- BaSiF6 (R-3m), (10-10) face, top layer F (out of 3 F), then 2 F (out of 3 F) and BaSi, from the bulk band edges: r2SCAN E_vac − E_CBM 0.6 eV
- C12H24INaO6 (R-3), (11-20) face, top layer half a plane of H6C2, then C, from the bulk band edges: r2SCAN+rVV10 E_vac − E_CBM -0.4 eV
- Sn2CdMgP4 (I-4), (001) face, top layer half a plane of P, then CdSn, from the bulk band edges: r2SCAN+rVV10 E_vac − E_CBM 4.2 eV
- Ru2Ge3 (Pbcn), (100) face, top layer Ge, then 2 Ru, from the bulk band edges: r2SCAN E_vac − E_CBM 4.1 eV
- Ti2PbO6 (C2/m), (001) face, top layer O, then Ti, from the bulk band edges: HSE06 E_vac − E_CBM 5.9 eV
- Sr3BaO4 (Pm-3m), (110) face, top layer half a plane of Sr2O2, then BaSrO2, from the bulk band edges: HSE06 E_vac − E_CBM -0.1 eV
- HfZrO4 (I41/a), (114) surface, ending in 4 O over HfZr, from the bulk band edges: r2SCAN E_vac − E_CBM 3.4 eV
- Sr3CaO4 (Cmmm), (221) surface, ending in Sr2O2 over SrCaO2, from the bulk band edges: HSE06 E_vac − E_CBM -0.2 eV
- Sr2VO(AsO4)2 (Cc), (10-1) surface, ending in 2 O over 2 O and Sr2VOAs2, from the bulk band edges: r2SCAN+U E_vac − E_CBM 4.2 eV
- Nb2P4O15 (P21), (001) surface, ending in O over 2 O, from the bulk band edges: r2SCAN E_vac − E_CBM 4.9 eV
- MgCu2SiS4 (I-42m), (105) face, top layer Cu, then S and Mg, from the bulk band edges: r2SCAN E_vac − E_CBM 3.1 eV
- NiMgAgF6 (C2/c), (010) face, top layer Mg, then 2 F and NiF2, from the bulk band edges: r2SCAN+U E_vac − E_CBM 6.3 eV